First-principles data

crystal  space group  system  theory  remark  result
ordered Hf₀.₅Zr₀.₅MoN₂  P2/m  -  GGA-PBEsol  -  bulk modulus 310 GPa
VTa₃Nb₂C₃  P3m1  -  GGA-PBEsol  -  lowest optical phonon at the zone centre (negative if imaginary) 53.39 cm⁻¹; resistivity from phonons at 300 K (in the basal plane) 29.65 μΩ cm; resistivity from phonons at 300 K (along c) 32.66 μΩ cm; electron-phonon coupling constant λ 0.208; electrons' mean free path at 300 K 11.87 nm
Sr₂RuZnO₆  I4/m  -  r²SCAN  without LO-TO splitting  top optical phonon 749 cm-1
In₄Al₃As₂Bi₅  R3m  lattice parameters set to In₄Al₃As₂Sb₅ values  HSE  -  computed band gap 0.00 eV
Sr2RuRhSi2  P-4m2  -  WC  doubtful: it includes the strain energy of another functional's geometry  energy of formation -0.69 eV/atom
AlTi  Cmme  -  r²SCAN  -  volume 16.3 Å³/atom
ordered In₀.₄Al₀.₆P₀.₈Sb₀.₂  R3m  (112̄0) in-plane biaxial strain of +2%  GGA-PBEsol  -  energy relative to the unstrained cell 8.247 meV/atom; mean in-plane stress, positive in tension 2.709 GPa
CsBeCl₃  C2/m  -  r2SCAN+D4  -  computed band gap 6.52 eV
Ag2SiSe3  P21/c  -2.4% uniaxial strain along [010]  PET-OMat-S (machine-learned potential)  -  volume 25.0 Å³/atom
MgNbCo2  P4/mmm  -  r²SCAN  -  density 6.730 g/cm³; mean distance to the nearest neighbour 2.617 Å; lattice constant a 3.051 Å; lattice constant c 6.231 Å; mean distance from the Co site to its 12 nearest neighbours 2.772 Å
RbNaSe  P4/nmm  -  AM05  -  volume 31.5 Å³/atom
Mg6ZnO7  I4/mmm  -  PET-OMAD-S (machine-learned potential)  -  bulk modulus 168 GPa
MgMoRh₂  P4/mmm  -  PET-OMat-S (machine-learned potential)  -  shear modulus (Hill average) 84.24 GPa; Young's modulus (Hill average) 215.5 GPa; elastic constant C11 306.6 GPa; elastic constant C12 78.02 GPa; elastic constant C13 126.3 GPa; elastic constant C33 200.7 GPa
ordered Sr₀.₇₅Ca₀.₂₅Br₂  I4/mmm  uniaxial strain ε = -1.5% along [001]  GW (G₀W₀@r2SCAN)  -  computed smallest direct gap 6.274 eV
ZnAsS₃  C2/m  (001)-plane biaxial strain: +1.5%, cell clamped out of plane  HSE06+D3  -  mean distance to the nearest neighbour 2.242 Å; shortest distance from Zn to its first shell of neighbours 2.581 Å; longest distance from Zn to its first shell of neighbours 2.604 Å
Li₂TlPO₄  I4̄2m  -  r2SCAN+D4  doubtful  hole mass (harmonic mean over directions) 0.911 m_e
SnSi₂CGe₂  Imm2  -  GGA-PBEsol  -  computed band gap 0.00 eV
ordered Ga₀.₂₅Al₀.₇₅P₀.₇₅Sb₀.₂₅  Cm  -  HSE  -  lowest optical phonon at the zone centre (negative if imaginary) 66.37 cm⁻¹
ordered Cd₀.₂₅Zn₀.₇₅O  P4̄m2  uniaxial strain ε = +0.5% along [001]  MACE-MPA-0 (machine-learned potential)  -  energy relative to the unstrained cell 0.053 meV/atom; uniaxial stress, positive in tension 0.260 GPa
Al₃Ni₂  Immm  (100) in-plane biaxial strain of +1%  r²SCAN  -  longest distance from Al to its first shell of neighbours 3.129 Å; strain normal to the (100) plane -0.903 %
TiRu₂  Fd3̄m  -  GGA-PBEsol  -  lowest optical phonon at the zone centre (negative if imaginary) -59.64 cm⁻¹
lutetium(III) selenide (Lu₂Se₃)  P2₁/m  -  r2SCAN+SOC  -  volume 24.9 Å³/atom
MgZn3Se4  P-43m  -  PET-MAD-S 1.6 (machine-learned potential)  -  lowest optical phonon at the zone centre (negative if imaginary) 72.74 cm⁻¹; mean lattice thermal conductivity at 300 K 14.92 W/(m K); mean lattice thermal conductivity at 300 K with a single isotope of each element 15.91 W/(m K)
HOF  P2₁2₁2₁  at 4 GPa  LDA  -  computed band gap 3.32 eV